formula & symmetry & system & functional & remark & energy of cleavage [J/m^2] \\
\hline
WSSe & R3m, rhombohedral & sheet, 4 ML & PBE+D3(BJ) & - & 0.67 \\
Re$_{3}$Se$_{4}$Cl & P$\bar{1}$, triclinic & sheet, 2 ML & r2SCAN+rVV10 & doubtful: it includes the strain energy of another functional's geometry & 0.37 \\
orthorhombic vanadium pentoxide & Pmmn, orthorhombic & sheet, 2 ML & PET-OMat-S+D3(BJ) (machine-learned potential) & - & 0.45 \\
WMo3SeTe7 & Pm & sheet, 2 layers & PBE+D3(BJ) & - & 0.59 \\
1T-PtSSe & - & sheet, 2 ML & PBE+D3(BJ) & - & 0.72 \\
ordered InSe$_{0.5}$S$_{0.5}$ & R3m, rhombohedral & sheet, 4 ML & SevenNet-l3i5+D3(BJ) (machine-learned potential) & - & 0.27 \\
ordered GaSe$_{0.5}$S$_{0.5}$ & R3m, rhombohedral & sheet, 1-layer-thick film & LDA & - & 0.16 \\
GdYBr$_{6}$ & C2, monoclinic & sheet, 1-layer-thick film & PBE+D3(BJ) & - & 0.18 \\
SnGeS4 & P2/m & sheet, 1 layer & PET-OMat-S (machine-learned potential) & doubtful: it includes the strain energy of another functional's geometry & -0.12 \\
GeGa$_{2}$Te$_{4}$ & R3m, rhombohedral & sheet, 2 ML & rVV10 & doubtful & 0.43 \\
boron nitride & P$\bar{6}$m2, hexagonal & sheet, 3 ML & LDA & - & 0.16 \\
2H beta-gallium selenide & - & sheet, 2 ML & PET-OMat-S+D3(BJ) (machine-learned potential) & - & 0.30 \\
antimony trisulfide & C2/m, monoclinic & sheet, 2 ML & SevenNet-0+D3(BJ) (machine-learned potential) & - & 0.38 \\
ordered Sb$_{2}$S$_{0.5}$Se$_{1.5}$Te & Cm, monoclinic & sheet, 1-layer-thick film & r2SCAN+rVV10 & - & 0.33 \\
WSeTe & R3m, rhombohedral & sheet, 4 ML & r2SCAN+D3(BJ) & - & 0.54 \\
ordered PtS$_{0.5}$Se$_{1.5}$ & Pm, monoclinic & sheet, 2 ML & r2SCAN+D3(BJ) & - & 0.46 \\
CdBrI & P3m1 & sheet, 2 layers & PBE+D3(BJ) & - & 0.23 \\
Pd$_{5}$AlI$_{2}$ & I4/mmm, tetragonal & sheet, 1-layer-thick film & PBE+D3(BJ) & - & 0.59 \\
BiSbSeTe$_{2}$ & R3m, rhombohedral & sheet, 2 ML & PET-MAD-S 1.6+D3(BJ) (machine-learned potential) & - & 0.38 \\
MgSn3O4 & Pmm2 & sheet, 1 layer & PBE+D3(BJ) & - & 0.44 \\
MoSSe & Pnma, orthorhombic & sheet, 2 ML & r2SCAN+D3(BJ)-ATM & - & 0.31 \\
1T-hafnium diselenide & P$\bar{3}$m1, trigonal & sheet, 4 ML & LDA & - & 0.26 \\
ordered WS$_{0.5}$Se$_{1.5}$ & C2/m, monoclinic & sheet, 1-layer-thick film & PET-MAD-S 1.6+D3(BJ) (machine-learned potential) & - & 0.44 \\
NbWS$_{4}$ & Cm, monoclinic & sheet, 1-layer-thick film & LDA & - & 0.43 \\